Simulation summary

| Compound | Space group | Functional | Highest phonon frequency [cm-1] | Highest longitudinal phonon frequency at gamma [cm-1] | Mean phonon frequency [cm-1] | Debye temperature of the mean phonon frequency [K] | Widest phonon gap [cm-1] | Zero point energy [meV/atom] |
|---|---|---|---|---|---|---|---|---|
| AuCuRb$_{2}$Br$_{6}$ | I4/mmm, No. 139 | r2SCAN+rVV10 | 290 | 290 | 89 | 170 | 58 | 16.5 |